Simulation summary

HSE06 run on A15 trichromium silicide, biaxially strained by -2% in the (111) plane finished: lowest optical phonon at the zone centre (negative if imaginary) = 227.7 cm⁻¹
r²SCAN run on K2CaMgAs2 [P-4m2] finished: lowest optical phonon at the zone centre (negative if imaginary) = 77.02 cm⁻¹, mean electronic relative permittivity = 5.647, long-wavelength refractive index (mean over directions) = 2.376
r²SCAN run on tetragonal Cu4Sb [I4/m] finished: lowest optical phonon at the zone centre (negative if imaginary) = 103.2 cm⁻¹
rev-vdW-DF2 run on hexagonal AlAuTi [P-6m2] finished: lowest optical phonon at the zone centre (negative if imaginary) = 105.7 cm⁻¹
r²SCAN+D4 run on orthorhombic CaCdO2 [Pnma] finished: lowest optical phonon at the zone centre (negative if imaginary) = -36.30 cm⁻¹, mean electronic relative permittivity = 4.558, long-wavelength refractive index (mean over directions) = 2.135
HSE06 run on B2 CoAl [Pm-3m], +1.5% shear strain between [001] and [110] finished: lowest optical phonon at the zone centre (negative if imaginary) = 330.3 cm⁻¹
SevenNet-0 (machine-learned potential) run on rhombohedral RbIrF6 (rubidium hexafluoroiridate(V)) [R-3m] finished: lowest optical phonon at the zone centre (negative if imaginary) = -39.28 cm⁻¹
PET-OMAD-S (machine-learned potential) run on Y3Rh2Ag [P4/mmm], +0.75% biaxial strain in the (001) plane finished: lowest optical phonon at the zone centre (negative if imaginary) = 57.66 cm⁻¹